Simulation summary

BaCaZr2O6 [P4/mmm] by r2SCAN meta-GGA -> mean electron effective mass 0.53 m_e